Computed values

We ran harmonic transition-state theory on optB88-vdW//rev-vdW-DF2 on Mo((CH3)3CN)2Cl2* → Mo((CH3)3CN)2Cl* + Cl* on Mo(110) with 11.4 Si nm⁻² preadsorbed (A = 1.75 nm²) (remark: the same calculation in rev-vdW-DF2 missed its lab check on clean surfaces' barriers; the surface itself rearranges; may be too fast, as any rise to the separated fragments isn't counted) and found that its log10 of the fraction of gas-phase collisions with the surface that lead to reaction at 300 °C is 0.0.